| formula | case | theory | remark | ground-state QTAIM charge of Mo [e] | q_Bader(Mo) with the core hole (hole charge included) [e] |
|---|---|---|---|---|---|
| adsorbate-free Mo (110) facet | surface Mo atom (bonded to 10 Mo, and to O of the adsorbate; 0.1 Å above the adsorbate-free surface's top heavy atom) beside intact adsorbed MeOH, coverage 0.89 per nm² | r2SCAN on r2SCAN+rVV10 geometries | at best metastable, as a reacted form is lower | 0.19 | -0.24 |